Calculated properties

Q: What does r²SCAN give for Al₂TaTi (P4/mmm, #123)?
A: The density of states within about 0.2 eV of the Fermi level is 0.598 states/eV per atom, the Drude plasma energy (mean over directions) is 5.245 eV, the Drude plasma energy (in the basal plane) is 5.276 eV, the Drude plasma energy (along c) is 5.183 eV, the resistivity times mean free path, ρλ (mean over directions) is 10.39 10⁻¹⁶ Ω m² and the resistivity times mean free path, ρλ (in the basal plane) is 9.908 10⁻¹⁶ Ω m².

Task: estimate the GGA-PBEsol result for body-centered cubic Ta (under 12 GPa).
Answer: density of states within about 0.2 eV of the Fermi level 1.233 states/eV per atom and mean Fermi velocity 6.524 10⁵ m/s